formula, space group, case, method, remark, result
CrCo2Zn2, "I4/mmm, no. 139", "neutral Cr on the Zn site (Cr_Zn), 25-atom supercell, referenced to the pure elements", BEEF-vdW, doubtful: it includes the strain energy of another functional's geometry, formation energy 0.91 eV
MgCd7SSe7, "P3m1, no. 156", -, hybrid DFT (HSE06), -, lattice constant a 4.310 Å; lattice constant c 28.07 Å
MgPb2S3 (11-20) surface, "P-3m1, no. 164", film 12.0 angstroms in thickness, DFT (r2SCAN), "doubtful: the cells may differ in a second way, such as a distortion that only some of them made, so their differences needn't come from the stated change", surface energy 0.37 J/m²
BaSi (010) surface, "Pnma, no. 62", film 8.1 angstroms in thickness, DFT (r2SCAN), -, density of states within about 0.2 eV of the Fermi level 1.028 states/eV per atom
Sc4Rh2PtGa, "R-3m, no. 166", "neutral Sc-site vacancy (V_Sc) (14-fold site), simulation box of 32 atoms", DFT (r2SCAN), -, mean outward shift of the defect site's first shell of neighbours -0.259 Å; largest shift of a host atom 2.792 Å
RhPd2In4, "I4/mmm, no. 139", "neutral In-site vacancy (V_In), simulation box of 28 atoms", r²SCAN+SOC, -, density of states within about 0.4 eV of the Fermi level 0.442 states/eV per atom
2H-NbSe2, -, -, N12, -, density of states within about 0.4 eV of the Fermi level 0.731 states/eV per atom
SrLa5Ag6, Cmmm, "(010) surface, 8.0 Å film", SOGGA, doubtful: it includes the strain energy of another functional's geometry, surface energy 0.94 J/m²
Sc8C2N3, "C2/m, no. 12", -, DFT (r2SCAN), -, lattice constant a 11.29 Å; lattice constant b 6.529 Å; lattice constant c 5.633 Å
PdAg3 (100) surface, "Pmmn, no. 59", film 7.0 angstroms in thickness, DFT (r2SCAN), doubtful, density of states within about 0.2 eV of the Fermi level 0.309 states/eV per atom
Ti3TaAl2C2, "P3m1, no. 156", "B substituting for C (B_C) (next to 6 Ti), 12.5% B doping", hybrid DFT (HSE06), -, density of states within about 0.4 eV of the Fermi level 0.291 states/eV per atom
Pt5PbSi, "P4/mmm, no. 123", -, r²SCAN+rVV10, -, density of states within about 0.4 eV of the Fermi level 0.202 states/eV per atom